DFT results

Crystal & Symmetry & Method & Density of states within about 0.4 eV of the Fermi level [states/eV per atom] \\
\hline
CaTi$_2$Ir$_3$ & P4/mmm & r²SCAN & 0.529 \\